Calculated properties

| compound | case | functional | remark | ¹¹⁵In NMR quadrupolar coupling parameter C_Q [MHz] |
|---|---|---|---|---|
| amorphous InGaZnO4 (cooled at 270 K/ps) | In atom (bonded to 6 O; 2.65 Å from the defect) at interstitial H (charge -1; as a hydroxyl; nearest metals Zn at 2.6 Å, In at 2.7 Å, In at 2.7 Å, In at 2.7 Å and In at 2.9 Å) | LAK on r2SCAN geometries | such values missed their lab check, which had only other elements; a learned potential made the glass; it may ionize in a larger cell; metals trap two of the electrons, and in HSE06 such forms are almost never as stable as charge +1 | -152 |